Calculations on gaseous SiI4 (name: silicon tetraiodide) with G0W0@ωB97X-D3(BJ)//ωB97X-D3(BJ) (remark: not checked against measurements) yield an IE of occupied level 6, numbered from the top with degenerate levels merged of 21.5 eV and an IE of occupied level 7, numbered from the top with degenerate levels merged of 22.8 eV.
Calculations on gaseous GeOF2 (name: difluorooxogermanium) with G0W0@ωB97X-D3(BJ)//ωB97X-D3(BJ) (remark: not checked against measurements) yield an IE of occupied level 6, numbered from the top with degenerate levels merged of 20.2 eV, an IE of occupied level 7, numbered from the top with degenerate levels merged of 29.4 eV and an IE of occupied level 8, numbered from the top with degenerate levels merged of 38.0 eV.